{"compound": "dicesium pentafluoroaluminate", "space_group": "P4/mmm, tetragonal", "method": "PBEsol", "lowest optical phonon at the zone centre (negative if imaginary) [cm⁻¹]": 55.39, "mean electronic relative permittivity": 2.090, "long-wavelength refractive index (mean over directions)": 1.446, "birefringence (extraordinary less ordinary index)": 0.039}
{"compound": "HfTa2Nb3C6", "space_group": "P4mm", "method": "PET-MAD-S 1.6 (machine-learned potential)", "lowest optical phonon at the zone centre (negative if imaginary) [cm⁻¹]": 62.51}